Compound  Case  Functional  Remark  Result
a-InGaZnO₄  Zn atom (bonded to 4 O at 1.96 to 2.07 Å), non-defective cell, melt-quench realization 6  LAK on r2SCAN geometries  such values missed their lab check; a learned potential made the glass  C_Q (e²qQ/h) of ⁶⁷Zn -15.3 MHz
amorphous In-Ga-Zn oxide (In:Ga:Zn = 1:3:6)  Zn atom (bonded to 3 O and 1 H; to 4 O without the defect; 1.82 Å from the defect) at an O vacancy holding one H (charge +1; as H on metal; the missing O was bonded to 1 In, 2 Ga and 1 Zn; nearest metals Ga at 1.8 Å, Zn at 1.9 Å, In at 2.6 Å, Ga at 2.9 Å and Ga at 3.3 Å)  DFT (r2SCAN)  such values missed their lab check; a learned potential made the glass; includes a lasting rearrangement of the glass  C_Q (e²qQ/h) of ⁶⁷Zn 23.0 MHz; electric-field-gradient (EFG) asymmetry η 0.36
amorphous mixed oxide of indium, gallium and zinc in the atomic proportions 5:1:3  Zn atom (bonded to 4 O; 3.23 Å from the defect) at an O vacancy holding one H (charge +1; as H on metal; the missing O was bonded to 1 Ga and 2 Zn; nearest metals Ga at 1.8 Å, Zn at 2.0 Å, Zn at 2.3 Å, Zn at 2.9 Å and Zn at 3.2 Å)  HSE06 on r2SCAN geometries  such values missed their lab check; a learned potential made the glass  C_Q (e²qQ/h) of ⁶⁷Zn 12.5 MHz
amorphous mixed oxide of indium, gallium and zinc in the atomic proportions 2:1:2  Zn atom (bonded to 4 O; 2.49 Å from the defect) at interstitial H (charge +1; as a hydroxyl; nearest metals Zn at 2.5 Å, Zn at 2.5 Å, Zn at 2.5 Å, In at 2.6 Å and In at 2.7 Å)  LAK on r2SCAN geometries  such values missed their lab check; a learned potential made the glass; the structure isn't a minimum in HSE06  C_Q (e²qQ/h) of ⁶⁷Zn -11.1 MHz
amorphous mixed oxide of indium, gallium and zinc in the atomic proportions 2:1:1  Zn atom (bonded to 3 O at 1.90 to 1.94 Å), non-defective cell, melt-quench realization 3  DFT (r2SCAN)  such values missed their lab check; a learned potential made the glass  C_Q (e²qQ/h) of ⁶⁷Zn 53.7 MHz; electric-field-gradient (EFG) asymmetry η 0.04
amorphous mixed oxide of indium, gallium and zinc in the atomic proportions 1:2:1  Zn atom (bonded to 4 O at 1.93 to 2.10 Å), non-defective cell, melt-quench realization 3  HSE06 on r2SCAN geometries  such values missed their lab check; a learned potential made the glass  C_Q (e²qQ/h) of ⁶⁷Zn 21.6 MHz
amorphous mixed oxide of indium, gallium and zinc in the atomic proportions 3:1:2  Zn atom (bonded to 4 O; 3.53 Å from the defect) at an O vacancy (charge 0; the missing O was bonded to 1 In, 1 Ga and 2 Zn; nearest metals Ga at 1.7 Å, In at 1.9 Å, Zn at 2.4 Å, Zn at 2.9 Å and Zn at 2.9 Å)  DFT (r2SCAN)  such values missed their lab check; a learned potential made the glass; includes a lasting rearrangement of the glass  C_Q (e²qQ/h) of ⁶⁷Zn 12.4 MHz; electric-field-gradient (EFG) asymmetry η 0.63
amorphous mixed oxide of indium, gallium and zinc in the atomic proportions 1:1:4  Zn atom (bonded to 4 O; 3.82 Å from the defect) at interstitial H (charge -1; as H on metal; nearest metals Zn at 1.7 Å, Zn at 1.8 Å, Zn at 2.2 Å, Zn at 2.7 Å and Zn at 2.9 Å)  DFT (r2SCAN)  such values missed their lab check; a learned potential made the glass; usually not the lowest form at this charge; the sign means little, as η is near 1  C_Q (e²qQ/h) of ⁶⁷Zn 10.6 MHz; electric-field-gradient (EFG) asymmetry η 1
amorphous mixed oxide of indium, gallium and zinc in the atomic proportions 1:3:2  Zn atom (bonded to 4 O; to 5 O without the defect; 2.31 Å from the defect) at an O vacancy holding one H (charge +1; as H on metal; the missing O was bonded to 1 In, 1 Ga and 2 Zn; nearest metals Ga at 1.7 Å, Zn at 2.1 Å, Zn at 2.3 Å, In at 2.8 Å and Ga at 3.5 Å)  DFT (r2SCAN)  such values missed their lab check; a learned potential made the glass  C_Q (e²qQ/h) of ⁶⁷Zn 27.1 MHz; electric-field-gradient (EFG) asymmetry η 0.65
amorphous mixed oxide of indium, gallium and zinc in the atomic proportions 1:1:2  Zn atom (neighbours O at 2.02, 2.04, 2.04 and 2.13 Å; H at 1.67 Å; nearest metal Zn at 2.82 Å; 1.66 Å from the defect) at interstitial H (charge -1; as H on metal; nearest metals Zn at 1.7 Å, In at 1.9 Å, Zn at 2.3 Å, Zn at 2.9 Å and Ga at 3.1 Å)  LAK on r2SCAN geometries  such values missed their lab check; a learned potential made the glass; usually not the lowest form at this charge; includes a lasting rearrangement of the glass  C_Q (e²qQ/h) of ⁶⁷Zn 27.8 MHz; electric-field-gradient (EFG) asymmetry η 0.14
amorphous mixed oxide of indium, gallium and zinc in the atomic proportions 5:1:6  Zn atom (bonded to 4 O; 3.30 Å from the defect) at interstitial H (charge +1; as a hydroxyl; nearest metals Zn at 2.2 Å, Zn at 2.3 Å, Zn at 2.4 Å, In at 2.8 Å and In at 2.9 Å)  LAK on r2SCAN geometries  such values missed their lab check; a learned potential made the glass  C_Q (e²qQ/h) of ⁶⁷Zn 12.9 MHz
amorphous mixed oxide of indium, gallium and zinc in the atomic proportions 10:1:1  Zn atom (bonded to 4 O; 2.52 Å from the defect) at interstitial H (charge -1; as a hydroxyl; nearest metals Zn at 2.5 Å, In at 2.6 Å, In at 2.7 Å, In at 3.4 Å and In at 3.6 Å)  LAK on r2SCAN geometries  such values missed their lab check; a learned potential made the glass; it may ionize in a larger cell; metals trap two of the electrons, and in HSE06 such forms are almost never as stable as charge +1; includes a lasting rearrangement of the glass; the sign means little, as η is near 1  C_Q (e²qQ/h) of ⁶⁷Zn -18.5 MHz